DFT results

| Crystal | Space group | Case | Theory | Remark | Result |
|---|---|---|---|---|---|
| silicon (100) surface in the 2×1 reconstruction with one fluorine atom bonded to each dimer atom | - | N atom (bonded to 2 C and Ta, and to Si of the surface) of intact adsorbed Ta(NMe2)5, surface concentration Γ = 0.85 nm⁻² | r2SCAN ΔSCF on r2SCAN+rVV10 geometries | not checked against measurements; at best metastable, as a reacted form is lower | N 1s BE shift, ref. N bonded to 2 C and Ta in gaseous Ta(NMe2)5, averaged over 5 such atoms 2.22 eV; initial-state contribution to the N 1s core-level binding-energy shift relative to N bonded to 2 C and Ta in gaseous Ta(NMe2)5, averaged over 5 such atoms 3.64 eV; final-state (screening) part of the N 1s shift relative to N bonded to 2 C and Ta in gaseous Ta(NMe2)5, a mean over 5 such atoms -1.42 eV |
| fully NH-covered TiN(111), with NH on the N sites that continue the bulk lattice | - | N atom (in NH3, which has no bond to the surface; bonded to 3 H; accepting an H bond from N, donating an H bond to N) of reacted NH2 (turned into NH3 (with H from the slab, with no bond to the surface)), surface concentration Γ = 1.08 nm⁻² | RPBE ΔSCF on r2SCAN+rVV10 geometries | not checked against measurements; an idealized termination; other products may be lower; a charge-transfer final state, so the main line may lie higher | shift in N 1s core ionisation energy (binding energy plus adsorbate-free surface work function) relative to nitrogen attached to 3 H in NH3 gas -3.46 eV |
| beta-Si3N4 | P63/m, hexagonal | Hf on the Si site next to interstitial O (Hf_{Si}–O_{i}), charge -2, atom: N with 2 Si at 1.70 Å and 1 Hf at 2.03 Å, 2.0 Å from the defect | r2SCAN ΔSCF | such values missed their lab check | N 1s binding energy shift with respect to the corresponding site in the pristine bulk -1.95 eV; N 1s XPS chemical shift vs. the mean of all nitrogen sites in the defect-free crystal -1.85 eV; N 1s initial-state CLS vs. the equivalent site in defect-free bulk -1.77 eV; screening contribution to the N 1s binding-energy shift with respect to the corresponding site in the pristine crystal -0.18 eV |
| h-BN | - | Mg on the B site next to Si on the B site (MgB–SiB), at the measured lattice, charge 0, atom: N with 1 B at 1.39 Å, 1 Si at 1.61 Å and 1 Mg at 1.97 Å, 1.6 Å from the defect | PBEsol ΔSCF on r2SCAN geometries | such values missed their lab check | N 1s XPS chemical shift relative to the defect-free host -1.92 eV |
| clean (10-10)-oriented AlN surface | - | N atom (in C4H12N2Sn; bonded to 2 C and Sn, and to Al of the surface) of reacted Sn(NMe2)4 (split into C4H12N2Sn (on Al and N), C2H6N (on Al and N) and C2H6N (on Al)), surface concentration Γ = 0.59 nm⁻² | PBEsol ΔSCF on r2SCAN+rVV10 geometries | not checked against measurements; other products may be lower | N 1s core-electron binding energy shift (ΔCEBE) relative to N attached to 2 C and one Sn in gaseous Sn(N(CH3)2)4 -0.56 eV |